DFT results

ZrSi (Pnma) by DFT-PBEsol -> formation energy -1.0 eV atom⁻¹; vs measured: ZrSi (orthorhombic): formation enthalpy = -35.4 kcal/mol, or -0.768 eV/atom